| formula | system | theory | remark | hafnium 4f7/2 ionisation energy referred to the adsorbate-free surface's vacuum level after calibration against a single measured line [eV] |
|---|---|---|---|---|
| hydroxylated monoclinic HfO2(-111) surface (2.3 terminal OH/nm², 2.3 bridging OH/nm²) | Hf atom (in C9H17HfN2O3; bonded to 2 N and 5 C, and to 2 O of the surface) of the adsorbed product of the step O-Hf(C5H5)(NMe2)2* + O3 → O-Hf(C5H5)(NMe2)(NMeCH2-OOOH)* (earlier: HfCp(NMe2)3 binds at O-H and loses NMe2 as HNMe2), coverage = 0.76/nm2 | HSE06 ΔSCF on r²SCAN+rVV10 geometries | its lab check passed, but had no case like this; its calibration, in a metal, may not carry over; the product may have lower forms; less sure for a transition metal in a compound | 21.16 |